compound	space group	system	experiment	theory	remark	result
BiHgScS₄	#12	-	-	r²SCAN	-	cell volume per atom 23 Å³ per atom
LiGaGe	#216	-	-	GGA-PBE	-	net magnetization 0.0 Bohr magnetons per atom
open-framework silicon (Si24)	-	-	-	an optimally tuned hybrid (PBE-based)	-	calculated difference between the minimum direct gap and the fundamental gap with the optimally tuned hybrid functional 0.06 eV; tuned amount of Fock exchange in the short range 18.9 %; spread Ω of the Wannier function used in the optimal tuning 2.24 Å²
Hf₄Ta₂V₇Mo₅	#12	-	-	GGA-PBE	-	compression modulus 186 GPa
YbLuGa₄Al₂	#123	-	-	r²SCAN	-	cell volume per atom 18 Å³ per atom
Li₄MnGaAs₃	#59	transition: Néel	-	r2SCAN linear response, mean field	-	mean-field Néel temperature T_N from linear-response theory 1122 K
SiNCl	#29	-	-	GGA-PBE	-	mass density 2.16 g/cc; energy above the lowest-energy combination of other phases -12 meV per atom; E_coh 4.93 eV atom⁻¹
Tl₂SrO₄	#227	-	-	r2SCAN+rVV10	-	calculated bandgap 1.1 eV
CaPd₂AuAs	#129	-	-	r²SCAN	-	compression modulus 103 GPa
CuNi(SeO₃)₂	#14	-	-	r2SCAN+U	-	current spin polarization P (maximized over direction) 0.0 %; largest altermagnetic band splitting 0.00 eV; average altermagnetic spin splitting 0.000 eV; altermagnetic (AM) stabilisation energy ΔE = min(E_non-AM) − min(EAM) -4.5 meV per magnetic atom
Li₄BeO₃	#20	-	-	r²SCAN	-	E_form -2.1 eV atom⁻¹
RhSiAs	Pmn21	-	-	r2SCAN+rVV10	-	mass density 7.14 g/cc; energy above the lowest-energy combination of other phases 111 meV per atom; E_coh 5.07 eV atom⁻¹; N(EF) 0.20 per eV per atom
ordered inverse spinel magnesium orthotitanate	-	-	density 3.52 g/cm³ (tetragonal)	PBE0	-	calculated lowest direct bandgap 6.08 eV; mass density 3.57 g/cc
TiFeCo₄Sn₂	#123	-	-	r²SCAN	-	cell volume per atom 14 Å³ per atom
CoMnFeO₄	#62	-	-	r2SCAN+U	-	largest local moment 3.92 Bohr magnetons; μ0M 0.93 T; FM stabilisation energy against the most favourable competing order -79 meV per magnetic atom
V₅O₁₂	#44	-	-	r²SCAN	-	largest local moment 0.75 Bohr magnetons; μ0M 0.00 T; FM stabilisation energy against the most favourable competing order -35 meV per magnetic atom
defect chalcopyrite cadmium thiogallate	#82	-	-	r2SCANh	-	net magnetization 0.0 Bohr magnetons per atom
nitrosyl iodide (NOI)	#12	start: r²SCAN	-	G₀W₀@r2SCAN	-	lowest direct r2SCAN+G0W0 bandgap 1.95 eV; energy difference between the lowest direct and fundamental quasiparticle gaps (G₀W₀, r²SCAN starting point) 0.09 eV
AgTeI	#91	-	-	HSE	-	calculated lowest direct bandgap 1.45 eV
LuSbO₂S	#13	-	-	GGA-PBE	-	net magnetization 0.0 Bohr magnetons per atom
EuBeSiO₄	#173	-	-	r2SCAN+rVV10	the magnetic order is undecided	net magnetization 1.0 Bohr magnetons per atom
chromium(III) arsenite (CrAsO₃)	#182	-	-	r2SCAN+rVV10	-	net magnetization 0.0 Bohr magnetons per atom
iridium(III) sulfide (Ir₂S₃)	#60	-	-	HSE	-	calculated lowest direct bandgap 1.83 eV
RhPt₄Ga₃	#55	-	-	GGA-PBE	-	shear modulus 62.4 GPa; E 169 GPa